crystal; space group; system; functional; isomer shift against NpAl2 (Np) [mm/s]
NpFeC2; Amm2; 237Np Mössbauer spectrum; r2SCAN; 7
Cs2RbNpCl6; P21/c; 237Np Mössbauer spectrum; r2SCAN; 30
NpTbPo4; Imm2, No. 44; Mössbauer signal from 237Np nuclei; r2SCAN+rVV10; 21
NpRhYO6; P-31c, No. 163; Mössbauer signal from 237Np nuclei; r2SCAN; -57
NpInCaCl6; P-31c, No. 163; Mössbauer signal from 237Np nuclei; r2SCAN; 29
NpLiCsBr6; P-31c, No. 163; Mössbauer signal from 237Np nuclei; r2SCAN; -2
NpBiNa2Se4; P2/m, No. 10; Mössbauer signal from 237Np nuclei; r2SCAN+rVV10; 23
NpBa2K2O6; C2/m, No. 12; Mössbauer signal from 237Np nuclei; r2SCAN; -60
LiAcNpO5; C2/c; 237Np Mössbauer spectrum; r2SCAN; -63
NpYLi2Te4; P2/m, No. 10; Mössbauer signal from 237Np nuclei; r2SCAN+rVV10; 23
PuNpBr5; P21/m, No. 11; Mössbauer signal from 237Np nuclei; r2SCAN+rVV10; 33
CsNpVBr6; P312; 237Np Mössbauer spectrum; r2SCAN; 28